Calculated properties

DFT-PBEsol run on In3Au2 (No. 12), at 0.5 gigapascals finished: density = 10.81 g/cm³, mean distance to the nearest neighbour = 2.792 Å, mean distance from the Au site to its 12 nearest neighbours = 3.277 Å
DFT (r2SCAN) run on Ga3NPAs (No. 156) finished: density = 5.079 g/cm³, mean distance to the nearest neighbour = 2.186 Å, lattice constant a = 3.703 Å, lattice constant c = 18.11 Å, mean distance from the Ga site to its first shell of neighbours = 2.262 Å
DFT-PBEsol run on VTa2C3 (No. 174) finished: density = 11.33 g/cm³, mean distance to the nearest neighbour = 2.099 Å, lattice constant a = 5.068 Å, lattice constant c = 2.957 Å, mean distance from the C site to its 5 nearest neighbours = 2.123 Å
DFT (r2SCAN) run on WMg3S6 (No. 225) finished: density = 3.470 g/cm³, mean distance to the nearest neighbour = 2.551 Å, lattice constant a = 9.509 Å, mean distance from the Mg site to its first shell of neighbours = 3.173 Å
DFT-PBEsol run on ordered Ga0.75Al0.25As (No. 160) finished: density = 4.897 g/cm³, mean distance to the nearest neighbour = 2.451 Å, lattice constant a = 4.006 Å, lattice constant c = 39.23 Å, mean distance from the As site to its 4 nearest neighbours = 2.453 Å
DFT-PBE run on ordered TlCl0.5Br0.5 (No. 99) finished: density = 6.960 g/cm³, mean distance to the nearest neighbour = 3.423 Å, lattice constant a = 3.969 Å, lattice constant c = 23.81 Å, mean distance from the Tl site to its first shell of neighbours = 3.615 Å
DFT-PBE run on RhRuCr6N2 (No. 123) finished: density = 8.180 g/cm³, mean distance to the nearest neighbour = 2.059 Å, lattice constant a = 3.808 Å, lattice constant c = 7.615 Å, mean distance from the Rh site to its 12 nearest neighbours = 2.706 Å
DFT-PBEsol run on ordered Sn3Sb0.5As1.5 (No. 166) finished: density = 5.644 g/cm³, mean distance to the nearest neighbour = 2.909 Å, lattice constant a = 9.728 Å, lattice constant c = 11.40 Å, mean distance from the Sb site to its 6 nearest neighbours = 3.063 Å
DFT-PBEsol run on zinc-blende HgSe (F-43m), +1.5% biaxial strain in the (001) plane finished: density = 7.949 g/cm³, mean distance to the nearest neighbour = 2.668 Å, shortest distance from Se to its first shell of neighbours = 2.668 Å, longest distance from Se to its first shell of neighbours = 2.668 Å, strain normal to the (001) plane = -2.317 % [experimental value: unstrained HgSe (zincblende, F-43m): density 8.24 g/cm³ (calculated from unit cell)]
DFT-PBEsol run on In2Ag2Sb (No. 8) finished: density = 8.625 g/cm³, mean distance to the nearest neighbour = 2.949 Å, lattice constant a = 9.653 Å, lattice constant b = 4.361 Å, lattice constant c = 6.807 Å, β of the conventional cell = 130.3 °
DFT-PBE run on ordered Mg0.75Zn0.25O (No. 221) finished: density = 4.305 g/cm³, mean distance to the nearest neighbour = 2.137 Å, lattice constant a = 4.273 Å, shortest distance from Zn to another atom = 2.137 Å
DFT-PBEsol run on ZrN (No. 194) finished: density = 7.415 g/cm³, mean distance to the nearest neighbour = 2.277 Å, lattice constant a = 3.163 Å, lattice constant c = 5.441 Å, mean distance from the Zr site to its 6 nearest neighbours = 2.277 Å [experimental value: ZrN (cubic, Fm-3m): density 7.09 g/cm³ (298 K)]
DFT-PBE run on MgCaAsCl (No. 25) finished: density = 2.926 g/cm³, mean distance to the nearest neighbour = 2.663 Å, lattice constant a = 4.308 Å, lattice constant b = 5.287 Å, lattice constant c = 4.355 Å, mean distance from the Cl site to its 4 nearest neighbours = 2.662 Å
rev-vdW-DF2 run on Cd2Pd (I4/mmm) finished: density = 9.930 g/cm³, mean distance to the nearest neighbour = 2.812 Å, lattice constant a = 3.237 Å, lattice constant c = 10.57 Å, mean distance from the Cd site to its 4 nearest neighbours = 2.812 Å
DFT-PBEsol run on PbGe3O8 (Cmmm) finished: density = 7.277 g/cm³, mean distance to the nearest neighbour = 1.919 Å, lattice constant a = 6.382 Å, lattice constant b = 6.534 Å, lattice constant c = 6.053 Å, mean distance from the Ge site to its 6 nearest neighbours = 1.921 Å
DFT (r2SCAN) run on ordered CdSe0.5Te0.5 (No. 216) finished: density = 5.595 g/cm³, mean distance to the nearest neighbour = 2.715 Å, lattice constant a = 12.70 Å